InAl3P4 in P-43m, Zn on Al's site, an ordered alloy / DD-RSH-CAM (remark: this charge state isn't settled) / r_min(Zn–P), charge state q = +1: 2.41 Å / off-centre displacement of the Zn atom at charge +1: 0.03 Å / r_min(Zn–P), charge state q = 0: 2.39 Å / off-centre displacement of the Zn atom at charge 0: 0.10 Å / r_min(Zn–P), charge state q = -1: 2.41 Å / off-centre displacement of the Zn atom at charge -1: 0.00 Å
GaAl3P4 in P-43m, Zn on Ga's site, an ordered alloy / DD-RSH-CAM / r_min(Zn–P), charge state q = 0: 2.36 Å / off-centre displacement of the Zn atom at charge 0: 0.14 Å / r_min(Zn–P), charge state q = -1: 2.40 Å / off-centre displacement of the Zn atom at charge -1: 0.00 Å